DFT results

ZnSrP (C2/m) was studied in PBEsol+D3(BJ), where its energy of formation equals -0.78 eV/atom.
Ir<sub>2</sub>SiGe<sub>3</sub> (Pm) was studied in GGA-PBEsol, where its energy of formation equals -0.31 eV/atom.